{"compound": "B1 NaH", "method": "PBEsol", "bulk modulus [GPa]": 25, "measured": "bulk modulus = 19 GPa (NaCl)"}
{"compound": "PtPdCs₄C₄", "space_group": "P3̄m1", "system": "copper-on-palladium substitution, sublattice concentration 1/4", "method": "HSE06", "remark": "doubtful", "net spin moment of the cell [μB]": 1}
{"compound": "YAl2N3", "space_group": "Pmmm", "method": "PBE", "highest zone-centre vibration of the computed cell [cm⁻¹]": 733.0}
{"compound": "Sn₂ZrHfS₈", "space_group": "C222", "method": "PBEsol", "volume [Å³ per atom]": 26.0}
{"compound": "galena (PbS)", "system": "(001) surface, slab thickness = 14.7 Å", "method": "HSEsol", "ionization energy [eV]": 4.65, "measured": "PbS (Fm-3m): ionisation energy = 5 eV (photoemission threshold)"}
{"compound": "Ga₃As₂Sb (100)", "space_group": "Imm2", "system": "slab thickness = 4.1 Å", "method": "PBE", "electron affinity [eV]": 3.51}
{"compound": "Al₄YN₅", "space_group": "C2/m", "method": "HSE06", "calculated smallest direct gap [eV]": 3.594}
{"compound": "Al₂Sc₃N₅", "space_group": "R3̄m", "system": "neutral missing aluminum atom, 40-atom supercell, referenced to the pure elements", "method": "RPBE", "remark": "doubtful: it includes the strain energy of another functional's geometry", "formation energy [eV]": 7.57}
{"compound": "Al₃In₂P₅", "space_group": "Imm2", "method": "PET-OMat-S (machine-learned potential)", "remark": "without LO-TO splitting", "highest zone-center phonon [cm⁻¹]": 430}
{"compound": "AlIn₂P₂As (010)", "space_group": "Cm", "system": "slab thickness = 10.3 Å", "method": "PBE0@PBE", "calculated band gap [eV]": 2.35}
{"compound": "CuAl (112̄0)", "space_group": "R3̄m", "system": "slab thickness = 5.6 Å", "method": "PBE", "surface energy [J/m²]": 1.13}
{"compound": "Sn₂Ge₂TeSe₃", "system": "ultrathin sheet", "method": "PBEsol", "energy of mixing from SnGeSe2 and SnGeTe2 as such sheets [meV/atom]": 32.16}
{"compound": "Al₂YInN₄ (112̄0)", "space_group": "P3m1", "system": "slab thickness = 8.5 Å", "method": "PBE0@PBE", "calculated smallest direct gap [eV]": 3.047}
{"compound": "ZrHfO₄", "space_group": "Pc", "system": "yttrium-on-zirconium substitution, sublattice concentration 1/4", "method": "PBE", "remark": "doubtful: it includes the strain energy of another functional's geometry", "substitution energy [eV]": 2.31}
{"compound": "RuNiSi4", "space_group": "P4/mmm", "system": "(101) surface, 9.6 Å film", "method": "PW91", "remark": "doubtful: it includes the strain energy of another functional's geometry", "surface energy [J/m²]": 1.22}
{"compound": "B27 TiSi (001)", "system": "slab thickness = 7.4 Å", "method": "PBEsol", "mean distance to the nearest neighbour [Å]": 2.442, "distance between the film's outermost nuclei [Å]": 6.571, "shortest distance between two atoms [Å]": 2.355}